Calculated properties

Formula  Symmetry  Functional  Plasma energy ħω_p [eV]  Root-mean-square Fermi velocity [×10⁵ m/s]  ρ0λ product [×10⁻¹⁶ Ω m²]  ωp,min [eV]  Maximum plasma frequency [eV]  ρ0λ along the best axis [×10⁻¹⁶ Ω m²]
LiSr3In2  P-3m1  DFT (r2SCAN)  2.27  3.66  38.1  2.18  2.32  36.2
Fe4AuAl5  P4/mmm  DFT (r2SCAN)  3.51  3.85  16.6  2.20  4.00  12.7
ordered Hf3In0.5Al0.5  P4/mmm  DFT (r2SCAN)  3.26  3.40  16.4  3.15  3.32  15.8
YMg11  I41/amd  DFT (r2SCAN)  3.29  5.47  26.4  3.22  3.44  24.7
SrCu5Ge2  Immm  DFT (r2SCAN)  5.28  6.87  12.8  4.74  5.56  11.7
Zn2Ga2Al3  C2/m  DFT (r2SCAN)  10.52  14.2  6.58  10.10  11.24  6.02
Sc3Mg2Ir  Cmmm  DFT (r2SCAN)  2.45  2.88  25.7  2.12  2.67  22.5
Ni8SbAs2  C2/m  DFT (r2SCAN)  3.33  3.39  15.9  2.83  4.12  10.6